When HF/bixbyite-In2O3(111) (clean surface) (adsorbed as the whole molecule, 0.56 per square nanometre) is calculated with r2SCAN+rVV10 (remark: at best metastable, as a reacted form is lower in r2SCAN+rVV10), the surface deformation energy is 0.02 eV, the energy cost of distorting the adsorbate from its free geometry to its adsorbed geometry is 0.01 eV, the adsorbate-surface interaction energy relative to the deformed fragments is -0.34 eV, the adsorption energy contribution from nonlocal vdW correlation is -0.08 eV, the change in vibrational zero-point energy (ZPE) due to adsorption is 0.03 eV and the highest adsorbate harmonic frequency is 4025 cm-1. When adsorbed N2H4 on β-Si3N4(0001) with surface densities of 6.0 nm⁻² OH and 6.0 nm⁻² NH (adsorbed as the whole molecule, 0.67 per square nanometre) is calculated with r2SCAN+rVV10 (remark: the surface is metastable, as it has a lower form), the surface deformation energy is 0.36 eV, the energy cost of distorting the adsorbate from its free geometry to its adsorbed geometry is 0.02 eV, the adsorbate-surface interaction energy relative to the deformed fragments is -1.28 eV, the adsorption energy contribution from nonlocal vdW correlation is -0.16 eV, the change in vibrational zero-point energy (ZPE) due to adsorption is 0.10 eV and the highest adsorbate harmonic frequency is 3520 cm-1.